Simulation summary

[r2SCAN+rVV10//rev-vdW-DF2] adsorbed SiCl3I on Co/Si-terminated CoSi2(110) (remark: the same calculation in rev-vdW-DF2 missed its lab check on binding energies): ΔG_ads (harmonic approximation, 200 °C, 10 Pa) = 0.47 eV, ΔG_ads (harmonic approximation, 300 °C, 10 Pa) = 0.73 eV, ΔG_ads (harmonic approximation, 400 °C, 10 Pa) = 0.98 eV
[rev-vdW-DF2] adsorbed AlH3 on Al/Ru-terminated RuAl(110) (remark: this method missed its lab check on binding energies): ΔG_ads (harmonic approximation, 200 °C, 10 Pa) = -2.72 eV, ΔG_ads (harmonic approximation, 300 °C, 10 Pa) = -2.49 eV, ΔG_ads (harmonic approximation, 400 °C, 10 Pa) = -2.27 eV
[r2SCAN+rVV10//rev-vdW-DF2] HI adsorbed on η2-CuAl(001) terminated by Al and Cu (axes b < c < a) (remark: the same calculation in rev-vdW-DF2 missed its lab check on binding energies; some starts fell apart, so it may be short-lived): ΔG_ads (harmonic approximation, 200 °C, 10 Pa) = 0.66 eV, ΔG_ads (harmonic approximation, 300 °C, 10 Pa) = 0.87 eV, ΔG_ads (harmonic approximation, 400 °C, 10 Pa) = 1.08 eV
[optB88-vdW//rev-vdW-DF2] Al(N(CH3)2)2(acac) adsorbed on Al-terminated NiAl(100), acac: acetylacetonate (remark: the same calculation in rev-vdW-DF2 missed its lab check on binding energies): ΔG_ads (harmonic approximation, 200 °C, 10 Pa) = -2.55 eV, ΔG_ads (harmonic approximation, 300 °C, 10 Pa) = -2.19 eV, ΔG_ads (harmonic approximation, 400 °C, 10 Pa) = -1.83 eV
[RPBE//rev-vdW-DF2] BH2N(C(CH3)(NCH3))(CH3) adsorbed on the Ru(0001) surface (remark: the same calculation in rev-vdW-DF2 missed its lab check on binding energies; a lower, chelated state may have been missed): ΔG_ads (harmonic approximation, 200 °C, 10 Pa) = 0.21 eV
[optB88-vdW//rev-vdW-DF2] ring fragment cyclo[CH2CH2CH2CH2CH2] on Al-terminated D0_23-ZrAl3(110) (remark: the same calculation in rev-vdW-DF2 missed its lab check on binding energies): ΔG_ads (harmonic approximation, 200 °C, 10 Pa) = 0.65 eV, ΔG_ads (harmonic approximation, 300 °C, 10 Pa) = 0.87 eV, ΔG_ads (harmonic approximation, 400 °C, 10 Pa) = 1.09 eV
[optB88-vdW//rev-vdW-DF2] Al(iPr-amd)I2 on the Al-terminated Ni2Al3(10-11) surface, iPr-amd: N,N'-diisopropylacetamidinate (remark: the same calculation in rev-vdW-DF2 missed its lab check on binding energies; some starts fell apart, so it may be short-lived): ΔG_ads (harmonic approximation, 200 °C, 10 Pa) = -0.70 eV, ΔG_ads (harmonic approximation, 300 °C, 10 Pa) = -0.35 eV, ΔG_ads (harmonic approximation, 400 °C, 10 Pa) = -0.02 eV
[optB88-vdW//rev-vdW-DF2] SiBr3Cl adsorbed on Sc/Si-terminated ScSi(010) (axes c < a < b) (remark: the same calculation in rev-vdW-DF2 missed its lab check on binding energies): ΔG_ads (harmonic approximation, 200 °C, 10 Pa) = -2.20 eV, ΔG_ads (harmonic approximation, 300 °C, 10 Pa) = -1.96 eV, ΔG_ads (harmonic approximation, 400 °C, 10 Pa) = -1.72 eV
[r2SCAN+rVV10//rev-vdW-DF2] SiF3CH3 adsorbed on Si/Ti-terminated C54-TiSi2(131) (axes a < b < c) (remark: the same calculation in rev-vdW-DF2 missed its lab check on binding energies): ΔG_ads (harmonic approximation, 200 °C, 10 Pa) = 0.29 eV, ΔG_ads (harmonic approximation, 300 °C, 10 Pa) = 0.52 eV, ΔG_ads (harmonic approximation, 400 °C, 10 Pa) = 0.75 eV
[optB88-vdW//rev-vdW-DF2] cyclo[CH2CH2CH2CH2CH2] adsorbed on Rh(100) (remark: the same calculation in rev-vdW-DF2 missed its lab check on binding energies): ΔG_ads (harmonic approximation, 200 °C, 10 Pa) = 0.39 eV, ΔG_ads (harmonic approximation, 300 °C, 10 Pa) = 0.63 eV, ΔG_ads (harmonic approximation, 400 °C, 10 Pa) = 0.87 eV
[optB88-vdW//rev-vdW-DF2] CH3OH adsorbate on the Si termination of HfSi(210) (axis convention b < c < a) (remark: the same calculation in rev-vdW-DF2 missed its lab check on binding energies): ΔG_ads (harmonic approximation, 200 °C, 10 Pa) = 0.00 eV, ΔG_ads (harmonic approximation, 300 °C, 10 Pa) = 0.23 eV, ΔG_ads (harmonic approximation, 400 °C, 10 Pa) = 0.46 eV
[rev-vdW-DF2] adsorbed SiH2I2 on Si/Ti-terminated Ti5Si3(0001) (remark: this method missed its lab check on binding energies; the program warned about an electronic state; an adsorbate has partly split; some starts fell apart, so it may be short-lived): ΔG_ads (harmonic approximation, 200 °C, 10 Pa) = -1.85 eV, ΔG_ads (harmonic approximation, 300 °C, 10 Pa) = -1.58 eV, ΔG_ads (harmonic approximation, 400 °C, 10 Pa) = -1.32 eV
[rev-vdW-DF2] Al(C2H5)Cl2 adsorbed on θ-CuAl2(101) (Al/Cu-terminated) (remark: this method missed its lab check on binding energies): ΔG_ads (harmonic approximation, 200 °C, 10 Pa) = -0.18 eV, ΔG_ads (harmonic approximation, 300 °C, 10 Pa) = 0.09 eV, ΔG_ads (harmonic approximation, 400 °C, 10 Pa) = 0.35 eV
[r2SCAN+rVV10//rev-vdW-DF2] CH3CH2OH adsorbed on the Pt (111) facet (remark: the same calculation in rev-vdW-DF2 missed its lab check on binding energies): ΔG_ads (harmonic approximation, 200 °C, 10 Pa) = 0.33 eV, ΔG_ads (harmonic approximation, 300 °C, 10 Pa) = 0.57 eV, ΔG_ads (harmonic approximation, 400 °C, 10 Pa) = 0.80 eV
[optB88-vdW//rev-vdW-DF2] Sc(Me-amd)3 adsorbed on Al/Sc-terminated Al3Sc(111), Me-amd: N,N'-dimethylacetamidinate (remark: the same calculation in rev-vdW-DF2 missed its lab check on binding energies): ΔG_ads (harmonic approximation, 300 °C, 10 Pa) = -0.56 eV, ΔG_ads (harmonic approximation, 400 °C, 10 Pa) = -0.19 eV
[r2SCAN+rVV10//rev-vdW-DF2] Al(Me-amd)(CH3)2 adsorbed on Al/Ir-terminated IrAl(110), Me-amd: N,N'-dimethylacetamidinate (remark: the same calculation in rev-vdW-DF2 missed its lab check on binding energies): ΔG_ads (harmonic approximation, 300 °C, 10 Pa) = -0.19 eV, ΔG_ads (harmonic approximation, 400 °C, 10 Pa) = 0.15 eV